DFT results

crystal & case & functional & remark & result \\
\hline
amorphous InGaZnO4 & O atom (bonded to 2 In and 1 Ga at 1.80 to 2.12 Å), defect-free, quenched sample 3 & r2SCAN with semicore states & such values missed their lab check; a learned potential made the glass & ¹⁷O C_Q 6.26 MHz \\
amorphous In-Zn-O with In:Zn = 1:1 & O atom (bonded to 2 In and 2 Zn; 3.48 Å from the defect) at an O vacancy (charge +2; the missing O was bonded to 3 In and 1 Zn; nearest metals Zn at 2.1 Å, In at 2.2 Å, In at 2.5 Å, In at 2.7 Å and Zn at 3.4 Å) & r2SCAN & such values missed their lab check; a learned potential made the glass & ¹⁷O C_Q -1.33 MHz; quadrupolar asymmetry parameter ηQ 0.32 \\
amorphous In-Ga-Zn oxide (In:Ga:Zn = 2:1:3) & O atom (bonded to 2 In and 2 Zn; 3.97 Å from the defect) at an O vacancy (charge 0; the missing O was bonded to 1 In and 2 Zn; nearest metals In at 1.2 Å, Zn at 2.3 Å, Zn at 2.4 Å, In at 3.0 Å and Zn at 3.1 Å) & LAK on r2SCAN geometries & such values missed their lab check; a learned potential made the glass; includes a lasting rearrangement of the glass & ¹⁷O C_Q 2.18 MHz \\
a-InGaZnO (In:Ga:Zn = 2:1:1) & O atom (bonded to 2 In and 1 Ga; 2.76 Å from the defect) at an O vacancy (charge 0; the missing O was bonded to 3 In and 1 Zn; nearest metals Zn at 1.8 Å, In at 1.9 Å, In at 2.1 Å, In at 2.2 Å and In at 3.6 Å) & HSE06 on r2SCAN geometries & such values missed their lab check; a learned potential made the glass; includes a lasting rearrangement of the glass & ¹⁷O C_Q 4.63 MHz \\
amorphous In-Ga-Zn oxide (In:Ga:Zn = 1:2:1) & O atom (bonded to 2 Ga and 1 Zn; 3.64 Å from the defect) at interstitial H (charge -1; as H on metal; nearest metals Zn at 1.7 Å, Ga at 1.9 Å, Ga at 2.5 Å, Ga at 2.8 Å and Zn at 3.1 Å) & LAK on r2SCAN geometries & such values missed their lab check; a learned potential made the glass; usually not the lowest form at this charge; includes a lasting rearrangement of the glass & ¹⁷O C_Q 5.27 MHz \\
a-InGaZnO (In:Ga:Zn = 2:2:1) & O atom (bonded to 3 In at 2.13 to 2.29 Å), defect-free, quenched sample 8 & r2SCAN & such values missed their lab check; a learned potential made the glass & ¹⁷O C_Q 4.05 MHz; quadrupolar asymmetry parameter ηQ 0.57 \\
amorphous In-Ga-O with In:Ga = 3:1 & O atom (bonded to 3 In; 3.53 Å from the defect) at an O vacancy holding one H (charge -1; as H on metal; the missing O was bonded to 1 In and 2 Ga; nearest metals Ga at 1.7 Å, Ga at 1.9 Å, In at 2.0 Å, In at 3.2 Å and Ga at 3.2 Å) & r2SCAN & such values missed their lab check; a learned potential made the glass; it may ionize in a larger cell; metals trap two of the electrons, and in HSE06 such forms are almost never as stable as charge +1 & ¹⁷O C_Q 5.52 MHz; quadrupolar asymmetry parameter ηQ 0.72 \\
amorphous Ga2O3 & O atom (bonded to 2 Ga; 1.63 Å from the defect) at interstitial H (charge +1; as a hydroxyl; nearest metals Ga at 2.4 Å, Ga at 2.4 Å, Ga at 2.7 Å, Ga at 2.7 Å and Ga at 2.7 Å) & HSE06 on r2SCAN geometries & such values missed their lab check; a learned potential made the glass & ¹⁷O C_Q -5.58 MHz \\
amorphous In-Ga-Zn oxide (In:Ga:Zn = 1:3:2) & O atom (bonded to 1 In, 1 Ga and 2 Zn; 3.76 Å from the defect) at interstitial H (charge -1; as H on metal; nearest metals Zn at 1.8 Å, In at 1.9 Å, Ga at 2.7 Å, In at 3.2 Å and Ga at 3.2 Å) & LAK on r2SCAN geometries & such values missed their lab check; a learned potential made the glass; usually not the lowest form at this charge & ¹⁷O C_Q -3.54 MHz \\
a-InGaZnO (In:Ga:Zn = 4:1:1) & O atom (bonded to 3 In and 1 Zn; 2.96 Å from the defect) at an O vacancy holding two H (charge 0; as two H on metals; the missing O was bonded to 2 In, 1 Ga and 1 Zn; nearest metals Ga at 2.0 Å, In at 2.4 Å, Zn at 2.4 Å, In at 2.5 Å and In at 3.2 Å) & r2SCAN & such values missed their lab check; a learned potential made the glass & ¹⁷O C_Q 1.74 MHz; quadrupolar asymmetry parameter ηQ 0.11 \\
amorphous Ga-Zn oxide (Ga:Zn = 1:2) & O atom (bonded to 1 Ga and 3 Zn; 3.85 Å from the defect) at interstitial H (charge +1; as a hydroxyl; nearest metals Zn at 2.3 Å, Zn at 2.4 Å, Ga at 2.5 Å, Zn at 2.5 Å and Zn at 2.6 Å) & r2SCAN & such values missed their lab check; a learned potential made the glass & ¹⁷O C_Q 2.69 MHz; quadrupolar asymmetry parameter ηQ 0.77 \\
a-InGaZnO (In:Ga:Zn = 3:1:2) & O atom (bonded to 2 In and 2 Zn; 3.60 Å from the defect) at an O vacancy (charge +2; the missing O was bonded to 4 In; nearest metals In at 2.0 Å, In at 2.3 Å, In at 2.4 Å, In at 2.4 Å and Ga at 3.3 Å) & HSE06 on r2SCAN geometries & such values missed their lab check; a learned potential made the glass; includes a lasting rearrangement of the glass & ¹⁷O C_Q 2.38 MHz \\